Cu2SnBi (space group P3m1) by DFT-r2SCAN (remark: doubtful) → total energy minus that of the P-3m1 configuration in which 50% of pairs are unlike -1.671 meV atom⁻¹
ordered In0.5Sc0.5N (space group P-3m1), P-3m1 configuration, 25% heteroatomic pairs by HSE12s (remark: doubtful: it includes the strain energy of another functional's geometry) → total energy minus that of the P-3m1 configuration in which 50% of pairs are unlike -5.647 meV atom⁻¹